## full-Heusler Pd$_2$MnSb
r2SCAN, from the optical spectrum results
Drude plasma frequency: 5.24 eV

## Hf3GaN [Cmcm]
r2SCAN+rVV10, from the optical spectrum results
Drude plasma frequency: 4.13 eV

## HfTa$_2$C$_3$ [Immm, No. 71]
r2SCAN, from the optical spectrum results
Drude plasma frequency: 6.81 eV

## LiNi$_4$O$_5$ [I4/m, No. 87]
r2SCAN, from the optical spectrum results
Drude plasma frequency: 2.33 eV

## BiSc$_3$Te$_2$ [R-3m, No. 166]
r2SCAN+D4, from the optical spectrum results
Drude plasma frequency: 2.93 eV

## Tm2MgGe2 [P4/mbm]
r2SCAN, from the optical spectrum results
Drude plasma frequency: 2.85 eV

## cubic SrMoO$_3$
r2SCAN, from the optical spectrum results
Drude plasma frequency: 3.36 eV

## K$_2$Cr$_3$Te$_6$ [C2/m, No. 12]
r2SCAN+rVV10, from the optical spectrum results
Drude plasma frequency: 2.13 eV

## FeB-type HfSi
r2SCAN+rVV10, from the optical spectrum results
Drude plasma frequency: 3.00 eV

## KBaGa [P-3m1], wavelength: 633, thickness: 10
PBEsol, from the optical spectrum results
Drude plasma frequency: 2.62 eV

## Sb$_4$AsSe$_7$ [P-3m1, No. 164]
r2SCAN, from the optical spectrum results
Drude plasma frequency: 2.24 eV

## hexagonal TbPt2Cu3 [P6/mmm]
r2SCAN, from the optical spectrum results
Drude plasma frequency: 4.61 eV

## Sc5GeTe4 [I4/m]
r2SCAN+rVV10, from the optical spectrum results
Drude plasma frequency: 3.43 eV

## A15 Nb3Al [Pm-3n]
r2SCAN, from the optical spectrum results
Drude plasma frequency: 4.37 eV

## HfNi$_2$B$_2$ [C2/c, No. 15]
r2SCAN, from the optical spectrum results
Drude plasma frequency: 2.99 eV

## Hf3AlC2 MAX phase [P63/mmc]
r2SCAN+rVV10, from the optical spectrum results
Drude plasma frequency: 3.71 eV